We ran r²SCAN on Pb3Be3S2Se4 [Cm] and found that its smallest first-neighbour distance of lead is 2.686 Å and its longest Pb bond length in the first coordination shell is 3.104 Å.
When monoclinic Pb6S2SeTe3 [C2/m, #12] is calculated with r²SCAN, the smallest first-neighbour distance of lead is 3.027 Å and the longest Pb bond length in the first coordination shell is 3.258 Å.